Simulation summary

Q: What does r²SCAN give for KLiPdF5 (space group C2/c)?
A: The field gradient Vzz (K) is 2.87 ×10²¹ V/m², the field gradient's asymmetry (K) is 0.29, the quadrupole coupling size (K) is 4.18 MHz, the highest NQR line (K) is 2.12 MHz, the field gradient Vzz (Li) is -0.073 ×10²¹ V/m² and the field gradient's asymmetry (Li) is 0.36.

Q: What does r²SCAN give for LaIn(PO4)2 (space group P-3, no. 147)?
A: The field gradient Vzz (La) is -12.3 ×10²¹ V/m², the field gradient's asymmetry (La) is 0.00, the quadrupole coupling size (La) is 61.5 MHz, the highest NQR line (La) is 13.2 MHz, the field gradient Vzz (In) is -7.84 ×10²¹ V/m² and the field gradient's asymmetry (In) is 0.00.